DFT results

CoPt₂Sn₄ (R3̄m) was studied in r2SCAN, where its abs(m_spin) on Co (SOC) equals 1.54 μB.

Within r2SCAN, Ce2HfTaN5 (Cmc21) is found to have an abs(m_spin) on Ce (SOC) of 0.73 μB.

Within r2SCAN, BaNpTaO6 (P-31c) is found to have an abs(m_spin) on Np (SOC) of 1.67 μB and a net spin magnetic moment including spin–orbit interaction of 1.85 μB per formula unit.

Within r2SCAN, Rh₂Pd₄Pt₅ (C2/m) is found to have an abs(m_spin) on Rh (SOC) of 1.15 μB, an abs(m_spin) on Pd (SOC) of 0.33 μB and a net spin magnetic moment including spin–orbit interaction of 5.35 μB per formula unit.

Within r2SCAN+U, SrIn₂NpBr₈ (P2/m) is found to have an abs(m_spin) on Np (SOC) of 2.87 μB.

Rb3Ag2NpBr9 (P-3m1) was studied in r2SCAN+rVV10, where its abs(m_spin) on Np (SOC) equals 2.90 μB.

Cr₃Pt₁₂Al (P4/mmm) was studied in r2SCAN, where its abs(m_spin) on Cr (SOC) equals 3.10 μB and its net spin magnetic moment including spin–orbit interaction equals 9.06 μB per formula unit.

Within r2SCAN, HfTi₃Bi₃ (R3̄) is found to have an abs(m_spin) on Ti (SOC) of 0.89 μB and a net spin magnetic moment including spin–orbit interaction of 3.28 μB per formula unit.

Within r2SCAN+rVV10, Tl₂TcCl₄F₂ (C2/m) is found to have an abs(m_spin) on Tc (SOC) of 1.62 μB.

Within r2SCAN, RuPdPt₁₄ (P4/mmm) is found to have an abs(m_spin) on Ru (SOC) of 1.50 μB.

CoNi₂RhIr (P2₁/m) was studied in r2SCAN, where its abs(m_spin) on Co (SOC) equals 2.12 μB, its abs(m_spin) on Ni (SOC) equals 0.83 μB, its abs(m_spin) on Rh (SOC) equals 0.58 μB, its abs(m_spin) on Ir (SOC) equals 0.49 μB and its net spin magnetic moment including spin–orbit interaction equals 4.59 μB per formula unit.

Within r2SCAN, La₂RhIr₃As₄ (P4̄m2) is found to have an abs(m_spin) on Rh (SOC) of 0.30 μB and a net spin magnetic moment including spin–orbit interaction of 0.52 μB per formula unit.

Within r2SCAN+U, MgAm₆WO₁₂ (R3̄) is found to have an abs(m_spin) on Am (SOC) of 5.27 μB and an abs(m_spin) on W (SOC) of 0.48 μB.

Within r2SCAN+U, TlCu₅V₃O₁₃ (P1̄) is found to have an abs(m_spin) on Cu (SOC) of 0.70 μB.

Within r2SCAN, RbYbP₄O₁₂ (P2₁/c) is found to have an abs(m_spin) on Yb (SOC) of 0.89 μB and a net spin magnetic moment including spin–orbit interaction of 0.92 μB per formula unit.

NiRhPt₆ (P4/mmm) was studied in r2SCAN, where its abs(m_spin) on Ni (SOC) equals 1.01 μB, its abs(m_spin) on Rh (SOC) equals 0.81 μB, its abs(m_spin) on Pt (SOC) equals 0.30 μB and its net spin magnetic moment including spin–orbit interaction equals 3.48 μB per formula unit.

Li₂MnSnBr₆ (R3) was studied in r2SCAN+U+rVV10, where its abs(m_spin) on Mn (SOC) equals 4.55 μB.

Within r2SCAN, Ce3Si2S8I (C2/c) is found to have an abs(m_spin) on Ce (SOC) of 0.98 μB and a net spin magnetic moment including spin–orbit interaction of 1.98 μB per formula unit.

SrIn₂UBr₈ (P1̄) was studied in r2SCAN+U, where its abs(m_spin) on U (SOC) equals 1.85 μB and its net spin magnetic moment including spin–orbit interaction equals 1.90 μB per formula unit.

Within r2SCAN+U, KCrSnO₄ (Pm) is found to have an abs(m_spin) on Cr (SOC) of 2.48 μB.

Within r2SCAN+rVV10, K₅CoO₂Te (P4/mmm) is found to have an abs(m_spin) on Co (SOC) of 1.68 μB and an abs(m_spin) on O (SOC) of 0.16 μB.

FeTaTe₅ (Cmcm) was studied in r2SCAN+rVV10, where its abs(m_spin) on Fe (SOC) equals 2.43 μB.

La₄CmN₅ (I4) was studied in r2SCAN, where its Cm-site μ_spin magnitude (incl. SO coupling) equals 6.08 μB.

Within r2SCAN, Am₂ReO₅ (I4/m) is found to have an abs(m_spin) on Am (SOC) of 5.19 μB.